DFT results

DFT-PBE run on Ti2Hf3N5 (100) (C2/m, monoclinic), t_film = 4.5 Å finished: E_vac − E_F = 4.2 eV
DFT (LDA) run on Hf2Zr2C3N (R-3m), (11-20) surface, 8.2 Å film finished: E_vac − E_F = 3.3 eV
rev-vdW-DF2 run on PdPtW (100) (Imm2, orthorhombic), t_film = 4.1 Å finished: E_vac − E_F = 5.1 eV
rVV10 run on FeB-type hafnium monosilicide (100), t_film = 13.8 Å finished: E_vac − E_F = 3.2 eV